{"compound": "Hf₃Pd₃Bi₂Sb", "space_group": "P6̄", "method": "r2SCAN", "remark": "doubtful: the cell and its end members may not have kept one structure", "energy of mixing from HfPdSb and HfPdBi in the P-62m structure [meV/atom]": -15.02}
{"compound": "Hf₃Pd₃BiSb₂", "space_group": "P6̄2m", "method": "PBEsol", "remark": "doubtful: the cell and its end members may not have kept one structure", "energy of mixing from HfPdSb and HfPdBi in the P-62m structure [meV/atom]": -13.92}